{"formula": "Rh5Zn4Si(101)", "sg": "P4/mmm", "case": "5.8 Å slab", "xc": "HSE06", "DOS within ~0.2 eV of EF [states/eV per atom]": 0.410}
{"formula": "CuNb2Se6", "sg": "C2/m", "case": "sheet, 1 layer", "xc": "rVV10", "calculated energy gap [eV]": 0.00}
{"formula": "TaCuZn2", "sg": "P4mm", "case": "(110) surface, 5.9 Å film", "xc": "HSE06", "remark": "doubtful: it includes the strain energy of another functional's geometry", "surface energy σ [J/m²]": 1.83}
{"formula": "Sc2HfIn3", "sg": "P4/mmm", "xc": "HSE06", "DOS within ~0.2 eV of EF [states/eV per atom]": 0.655}
{"formula": "ordered FeGa0.2Al0.8(110)", "sg": "P4/mmm", "case": "6.0 Å slab", "xc": "r2SCAN", "DOS within ~0.2 eV of EF [states/eV per atom]": 0.645, "DOS spin polarization near EF [%]": -43.00, "largest single-site spin moment (m_max) [μB]": 2.824}
{"formula": "L10 CoNi(110)", "case": "5.1 Å slab", "xc": "PBEsol", "surface energy σ [J/m²]": 2.87}
{"formula": "CV2", "case": "(110) thin film, approximately 7 Å thick", "xc": "r2SCAN", "WF [eV]": 3.08}
{"formula": "CaRuPd2Ga4", "sg": "R-3m", "case": "neutral Ca vacancy, 32-atom cell", "xc": "HSE06", "DOS within ~0.4 eV of EF [states/eV per atom]": 0.302}
{"formula": "Al2In2SbTe3", "sg": "Imm2", "xc": "PBEsol", "DOS within ~0.4 eV of EF [states/eV per atom]": 0.344}
{"formula": "VW8(100)", "sg": "I4/mmm", "case": "9.4 Å slab", "xc": "HSE06", "remark": "doubtful: it includes the strain energy of another functional's geometry", "surface energy σ [J/m²]": 4.53}
{"formula": "ordered Ga0.25Al0.75P0.5As0.5", "sg": "P-4m2", "case": "substitutional Ge impurity at the Al site (Ge_Al) (next to 4 As), substituted fraction x = 1/12", "xc": "TPSS", "remark": "doubtful: it includes the strain energy of another functional's geometry", "substitution energy [eV]": 1.69}
{"formula": "TiAl3", "case": "(111) thin film, thickness ≈ 9 Å, Ir substituted for the outermost Al", "xc": "LDA", "WF [eV]": 4.80}
{"formula": "ordered SnS1.5Te0.5", "sg": "P3m1", "case": "substitutional Se impurity at the S site (Se_S) (site 3 of 6), substituted fraction x = 1/18", "xc": "HSE06+D3(BJ)", "DOS within ~0.4 eV of EF [states/eV per atom]": 0.134}
{"formula": "Hf4ZrSe5Te5", "sg": "P3m1", "case": "neutral Se vacancy (site 3 of 5), 45-atom cell, from the pure elements", "xc": "optB86b-vdW", "remark": "doubtful: it includes the strain energy of another functional's geometry", "E_f [eV]": 3.30}
{"formula": "Sr2SbBr(11-20)", "sg": "R-3m", "case": "11.9 Å slab", "xc": "HSE12", "calculated Eg^dir [eV]": 1.449}
{"formula": "GeSi11", "sg": "Fmm2", "case": "neutral Si vacancy (site 8 of 8), 36-atom cell, Ge-rich", "xc": "MACE-MPA-0 (machine-learned potential)", "E_f [eV]": 2.52}